* Mn₃LiNaRbP₃ in P4mm: hybrid DFT (HSE06) theoretical minimum direct band gap 1.81 eV
* In₂ZnGeN₄ in Pna2₁: DFT (r2SCAN) theoretical minimum direct band gap 0.74 eV
* BaSO4 in P-43m: hybrid DFT (HSE06) theoretical minimum direct band gap 7.33 eV, theoretical band gap including spin-orbit coupling 6.94 eV
* Rb₃AsSe₄ in Pnma: hybrid DFT (HSE06) theoretical minimum direct band gap 2.34 eV, crystal density 3.71 g/cm^3, decomposition energy (negative if stable) -32 meV per atom
* MoRb₁₀As₁₄O₂S₂I₂ in P1: r²SCAN+rVV10 theoretical minimum direct band gap 0.30 eV
* ZrSr₄N₄ in P2₁/c, NM calculation: DFT (r2SCAN) theoretical minimum direct band gap 1.35 eV
* TlAsO₃ in P2₁: hybrid DFT (HSE06) theoretical minimum direct band gap 4.35 eV
* TcAs4 in P-1: hybrid DFT (HSE06) theoretical minimum direct band gap 1.09 eV, theoretical band gap including spin-orbit coupling 0.72 eV, crystal density 6.92 g/cm^3, decomposition energy (negative if stable) -17 meV per atom
* GaScMnYO₆ in P31m: hybrid DFT (HSE06) theoretical minimum direct band gap 2.72 eV
* SrIn2ZrN4 in I-42m: DFT (r2SCAN) theoretical minimum direct band gap 1.76 eV
* MnRb₂BrCl₆ in C2/m: hybrid DFT (HSE06) theoretical minimum direct band gap 2.71 eV, crystal density 2.70 g/cm^3, decomposition energy (negative if stable) 13 meV per atom
* Cd3MnFe4Ga4S16 in P1: hybrid DFT (HSE06) theoretical minimum direct band gap 2.43 eV
* CaSc2GaZrN5 in P3m1: hybrid DFT (HSE06) theoretical minimum direct band gap 2.47 eV, theoretical band gap including spin-orbit coupling 1.83 eV
* BeHgTe₂ in I-42d: hybrid DFT (HSE06) theoretical minimum direct band gap 1.91 eV
* SnMgAg₂S₄ in P-42m: hybrid DFT (HSE06) theoretical minimum direct band gap 1.59 eV, theoretical band gap including spin-orbit coupling 1.58 eV
* phosphonium bromide (PH₄Br) in P4/nmm: hybrid DFT (HSE06) theoretical minimum direct band gap 5.42 eV
* AgFeO₄Se in P2₁/c: r²SCAN+U+rVV10 theoretical minimum direct band gap 2.19 eV
* BaGe₂P₂ in P4₂mc: hybrid DFT (HSE06) theoretical minimum direct band gap 1.35 eV, theoretical band gap including spin-orbit coupling 1.25 eV
* Bi₇Mg₁₂Sb in R-3: hybrid DFT (HSE06) theoretical minimum direct band gap 0.74 eV
* Zn₂SeS in P-42c: hybrid DFT (HSE06) theoretical minimum direct band gap 2.85 eV
* CdHgTe₂ in R3m: hybrid DFT (HSE06) theoretical minimum direct band gap 0.59 eV, theoretical band gap including spin-orbit coupling 0.29 eV
* IrSc₂O₅ in C2/c: hybrid DFT (HSE06) theoretical minimum direct band gap 1.67 eV, crystal density 6.45 g/cm^3
* AgK₃Te₂ in Ibam: DFT (r2SCAN) theoretical minimum direct band gap 2.44 eV
* V₂HfMg₂O₆ in Pnma: r²SCAN+U theoretical minimum direct band gap 3.00 eV